First-principles data

Task: estimate the WC result for CuCdHgAlSe4 in I-4, tetragonal (remark: doubtful: it includes the strain energy of another functional's geometry).
Answer: energy of mixing from CuHg2AlSe4 and CuCd2AlSe4 in the I-4 structure 0.393 meV/atom

Q: What does DFT-PBEsol give for a substitutional calcium impurity at the barium site in Ba2SrAu intermetallic in P4/mmm, tetragonal (1-in-16 replacement)?
A: The density of states within about 0.4 eV of the Fermi level is 1.014 states/eV per atom.

Task: estimate the DFT-PBEsol result for the (11-20) facet of Ag3Al intermetallic in R-3m, rhombohedral (thickness t = 7.2 Å).
Answer: surface energy 1.12 J/m2

Task: estimate the DFT-HSE06 result for the (100) surface of MgNiSi in P4/nmm (3.8 Å film) (remark: doubtful: it includes the strain energy of another functional's geometry).
Answer: surface energy 1.28 J/m2

Task: estimate the DFT-HSE06 result for the (11-20) surface of NaLuO2 in R-3m (9.9 Å film).
Answer: calculated band gap 3.68 eV

Q: What does r²SCAN+D3(BJ) give for NbW2S3Te3 in Cm, monoclinic?
A: The volume is 22.6 Å³/atom.

Task: estimate the DFT-r2SCAN result for a substitutional arsenic impurity at the selenium site in a sheet of hafnium(IV) selenide (1-in-32 replacement) (remark: doubtful).
Answer: work function 6.03 eV

Task: estimate the DFT-r2SCAN result for WInO4 in P-3m1.
Answer: volume 18.3 Å³/atom

Q: What does DFT-r2SCAN give for Mg2Au3Ag4 intermetallic in C2/m, monoclinic?
A: The formation energy is -0.28 eV/atom.

Task: estimate the DFT-r2SCAN result for the (11-20) facet of calcium scandium selenide CaScSe2 in R-3m, rhombohedral (thickness t = 3.9 Å).
Answer: mean distance to the nearest neighbour 2.642 Å, distance between the film's outermost nuclei 2.303 Å and shortest distance between two atoms 2.583 Å

Task: estimate the r²SCAN+SOC result for the (001) facet of ZrIn2 intermetallic in I41/amd, tetragonal (thickness t = 20.3 Å).
Answer: work function 3.84 eV

Q: What does AM05 give for a (10-10) surface slab of yttrium platinum zinc silicide Y3PtZn3Si2 (about 12 Å thick, orientation given in the ordered crystal's axes, with lanthanum in place of the outermost yttrium)?
A: The density of states within about 0.2 eV of the Fermi level is 0.519 states/eV per atom.